Simulation summary

Crystal	Symmetry	Case	Functional	Remark	Result
Be4CdTe5	Imm2	H in an interstitial position	r2SCAN+rVV10, against HSE06's band edges	-	donor level below the CBM 1.76 eV; acceptor level above the VBM 0.57 eV; deepest defect transition level, from the nearer of the VBM and CBM 0.57 eV; E_f(H_i⁺, E_F = E_VBM) 1.48 eV
Zn3As2S2	C222	-	r2SCAN+rVV10	-	net magnetization 0.0 μ_B/atom
As2Na2Ti	Ibam	-	PBEsol	-	crystallographic density D_x 3.22 g/cc; formation energy with respect to competing phases 121 meV/atom
RbSr2CmSn12O16	P3	-	HSE06	-	calculated band gap E_g 2.5 eV
(112) MnPd2Zn surface	I4/mmm	-	r2SCAN	on (112), S next to Mn, H to Pd	activation barrier E_a for H2S(ads) dissociation calculated with the r2SCAN functional 0.17 eV; transition-state energy E_TS for dissociative adsorption of H2S (r²SCAN) -0.32 eV
B2BaC2	P4/mbm	-	PBEsol	-	G-modulus 81 GPa; modulus of elasticity in tension 201 GPa
Li7MgGa3Al4O15	C2/m	-	r2SCAN	-	G-modulus 102 GPa; modulus of elasticity in tension 249 GPa
IrNiSi	F-43m	-	r2SCAN	-	ΔH_f -0.6 eV per atom